Compound  Space group  Theory  Share of the conduction edge's spins on one axis in r2SCAN [%]  Overall share of the conduction edge's spins on one axis in r2SCAN [%]  Valley splitting of the valence edge in r2SCAN [meV]
CuInTe2  I-42d  r²SCAN with spin-orbit coupling  50  50  0.000